Calculated properties

C9H14Cl2OTi (P21) was studied in r2SCAN+rVV10, where its effective mass of electrons equals 30.00 m_0. Within r2SCAN+rVV10, C₃₁H₂₆N₂O₄S₂ (P1) is found to have an effective mass of electrons of 4.50 m_0. Within r2SCAN+rVV10, Li₂ZrI₆ (lithium zirconium iodide) (R3̄) is found to have an effective mass of electrons of 2.40 m_0. Within r²SCAN, RbNp(PO₄)₂ (C2/m) is found to have an effective mass of electrons of 14.00 m_0. Within r2SCAN+rVV10, Ge8Se7S (P-1) is found to have an effective mass of electrons of 0.27 m_0. Within r2SCAN+U, LaMnPoO₆ (C2/c) is found to have an effective mass of electrons of 1.50 m_0. NaTlCuCl₆ (sodium thallium copper chloride) (C2) was studied in r2SCAN+rVV10, where its effective mass of electrons equals 17.00 m_0. Within r²SCAN, orthorhombic Gd₂Mo₃O₁₂ is found to have an effective mass of electrons of 3.20 m_0. Rb₂TbErSe₄ (rubidium terbium erbium selenide) (P2/m) was studied in r2SCAN+rVV10, where its effective mass of electrons equals 0.52 m_0. Within r²SCAN, SrCaMnS3 (Pnma) is found to have an effective mass of electrons of 0.86 m_0. Within r2SCAN+rVV10, KBa₂AsO (P4/mmm) is found to have an effective mass of electrons of 0.26 m_0. Pb₂(CO₃)Br₂ (P4/mbm) was studied in r²SCAN, where its effective mass of electrons equals 0.54 m_0. Within r²SCAN, BaRu2O6 (Pbam) is found to have an effective mass of electrons of 3.10 m_0. Ba₃SeF₃ (R3̄) was studied in r2SCAN+rVV10, where its effective mass of electrons equals 1.20 m_0. Within r2SCAN+rVV10, MnScInTe₃ (manganese scandium indium telluride) (P2₁/m) is found to have an effective mass of electrons of 1.20 m_0. Within r²SCAN, K₂Nb₃O₅Cl₇ (C2/c) is found to have an effective mass of electrons of 13.00 m_0. KGd(CO₃)F₂ (Fddd) was studied in r²SCAN, where its effective mass of electrons equals 25.00 m_0. Within r²SCAN, HfV₄S₈ (hafnium vanadium sulfide) (P6₃/mmc) is found to have an effective mass of electrons of 3.50 m_0. Within r2SCAN+U, Li₂AgUCl₈ (lithium silver uranium chloride) (P1̄) is found to have an effective mass of electrons of 17.00 m_0. Within r2SCAN+rVV10, PdCl₅ (palladium chloride) (P1̄) is found to have an effective mass of electrons of 2.60 m_0. HgBeTe₂ (mercury beryllium telluride) (Pmc2₁) was studied in r2SCAN+rVV10, where its effective mass of electrons equals 0.30 m_0. Within r2SCAN+rVV10, TlAgZrCl₆ (thallium silver zirconium chloride) (P3̄1c) is found to have an effective mass of electrons of 1.90 m_0. Within r2SCAN+U, Na3Mg2WO6 (C2/m) is found to have an effective mass of electrons of 4.70 m_0. Within r²SCAN, K8ThMo6O24 (P-1) is found to have an effective mass of electrons of 31.00 m_0. Within r2SCAN+rVV10, C₁₃H₁₁NO₄ (P1̄) is found to have an effective mass of electrons of 8.10 m_0. Within r2SCAN+rVV10, BaGa₄Te₇ (barium gallium telluride) (Pmn2₁) is found to have an effective mass of electrons of 0.40 m_0. benitoite-type BaSi₄O₉ was studied in r²SCAN, where its effective mass of electrons equals 0.63 m_0. Within r²SCAN, Y2O2Se (P63/mmc) is found to have an effective mass of electrons of 0.66 m_0. BaCaAuSb (F-43m) was studied in r2SCAN+rVV10, where its effective mass of electrons equals 0.18 m_0. Within r2SCAN+rVV10, C₈H₁₄N₂O₂ (P1̄) is found to have an effective mass of electrons of 10.00 m_0. MnHBr₄ (P1̄) was studied in r2SCAN+U+rVV10, where its effective mass of electrons equals 3.10 m_0. Na3PmEr2S6 (C2/m) was studied in r²SCAN, where its effective mass of electrons equals 0.55 m_0.